Compound  System  Theory  Wavenumber of the lowest-lying optical phonon at the Brillouin zone centre (negative if imaginary) [cm-1]
ferroelectric TaLiO₃  +0.75% uniaxial strain along [11-20]  PET-MAD-S 1.6+D3(BJ) (machine-learned potential)  144.7